Simulation summary

FeZrTe in F-43m, absolute temperature 300 K | r²SCAN | lattice thermal conductivity 22 W/(m K) | isotopically pure lattice thermal conductivity 24 W/(m K) | lattice thermal conductivity in 100 nm grains 15 W/(m K) | lattice thermal diffusivity 11 mm²/s | isochoric heat capacity 2.08 MJ/(m³ K) | heat capacity weighted anharmonic linewidth percent of frequency 0.60
Rb2CoS2 in Ibam, at 300 K | r2SCAN+rVV10 | frequency below which heat is carried in 100 nm grains (50%) 41 cm-1 | frequency below which heat is carried in 100 nm grains (90%) 121 cm-1